First-principles data

hydroxylated (0001) surface of hexagonal La2O3 with 10.0 OH groups per nm², Al atom (in AlClHO; bonded to O and Cl, and to 2 O of the surface) of the adsorbed product of the step O-AlCl2* + H2O → O-AlCl(OH)* + HCl (earlier: AlCl3 monomer binds at O-H and loses Cl as HCl), surface concentration Γ = 0.83 nm⁻² by r2SCAN+rVV10 (remark: one of several forms of this termination; the surface is metastable, as it has a lower form; the product may have lower forms) => bond length Al-O 1.73 Å, bond length Al-Cl 2.20 Å, shortest bond length Al-O (to the surface) 1.72 Å, longest bond length Al-O (to the surface) 1.80 Å, height above the adsorbate-free surface's top heavy atom 1.1 Å